BN(0001) (P6_3/mmc)/CdTe(100) (F-43m), fit 2; r2SCAN+rVV10 with HSE06 band edges; band offset VBM(BN) − VBM(CdTe) -2.06 eV; band offset CBM(BN) − CBM(CdTe) 2.17 eV
KZnF3(100) (Pm-3m)/BaZrO3(100) (Pm-3m); r2SCAN+rVV10 with HSE06 band edges; band offset VBM(KZnF3) − VBM(BaZrO3) -2.04 eV; band offset CBM(KZnF3) − CBM(BaZrO3) -0.341 eV
Ga0.4375In0.5625As/Al0.5625Ga0.4375As0.625Sb0.375 interface, (001) orientation, at the in-plane lattice constant of In0.375Al0.625As; HSE06 + SOC; band offset CBM(Al0.5625Ga0.4375As0.625Sb0.375) − CBM(In0.5625Ga0.4375As) 0.955 eV; band offset VBM(In0.5625Ga0.4375As) − VBM(Al0.5625Ga0.4375As0.625Sb0.375) -0.0586 eV; calculated band gap of Ga0.4375In0.5625As 0.625 eV; calculated band gap of Al0.5625Ga0.4375As0.625Sb0.375 1.52 eV
AlPO4(0001) (P3_121)/CuBS2(103) (I-42d); r2SCAN+rVV10; W_sep 0.843 J/m²; shortest distance across the interface 1.43 angstrom; interface dipole Δ 1.87 eV
I41/amd TiO2(112) on Cmc21 Bi2SiO5(100); r2SCAN+rVV10 with HSE06 band edges; band offset VBM(TiO2) − VBM(Bi2SiO5) -0.0357 eV; band offset CBM(TiO2) − CBM(Bi2SiO5) -0.181 eV
Y4C5(010) (Pbam)/SrS(100) (Fm-3m); r2SCAN+rVV10 (remark: this method failed a lab check: work of separation); W_sep 0.819 J/m²
P42/mnm SnO2(101) on I41/amd HfSiO4(110); r2SCAN+rVV10; W_sep 2.18 J/m²; shortest distance across the interface 1.65 angstrom; interface dipole Δ -0.504 eV
ordered CaTe0.125S0.875 (Fm-3m, no. 225); DFT-r2SCAN; lattice mismatch strain with GaAs(001) for the best simple match that retains symmetry 2.1 %
Ta2Be3Ge (P63/mmc); DFT-r2SCAN; B0 189 GPa
CdF2(111) (Fm-3m)/Si2N2O(010) (Cmc2_1); r2SCAN+rVV10; W_sep 1.75 J/m²; shortest distance across the interface 1.65 angstrom; interface dipole Δ -1.43 eV
Fm-3m Cu(100) on P42/nmc ZrO2(001); r2SCAN+rVV10 with HSE06 band edges (remark: this method failed a lab check: a barrier's change between two metals on one substrate); φBn 1.09 eV; φBp 4.60 eV [experiment: Cu on ZrO2: Schottky barrier for electrons 3.25 eV (ALD film on (100) Si, internal photoemission)]
Fm-3m SrF2(111) on Pnma Bi2S3(100), fit 2; r2SCAN+rVV10 with HSE06 band edges; band offset VBM(SrF2) − VBM(Bi2S3) -3.82 eV; band offset CBM(SrF2) − CBM(Bi2S3) 3.62 eV
P63/mmc Dy(10-11) on Fm-3m CaO(100); r2SCAN+rVV10 (remark: this method failed a lab check: work of separation); W_sep 1.16 J/m²
Ta4AlC3(0001) (P6_3/mmc)/BN(0001) (P6_3/mmc); r2SCAN+rVV10 with HSE06 band edges (remark: this method failed a lab check: a barrier's change between two metals on one substrate); φBn 2.41 eV; φBp 3.10 eV
FeCo(110) (Pm-3m)/LaGaO3(001) (Pnma), fit 2; r2SCAN+rVV10; shortest distance across the interface 2.01 angstrom; interface dipole Δ 1.28 eV
Fm-3m NaCl(100) on F-43m AlP(100); r2SCAN+rVV10 with HSE06 band edges; band offset VBM(NaCl) − VBM(AlP) -3.87 eV; band offset CBM(NaCl) − CBM(AlP) 0.547 eV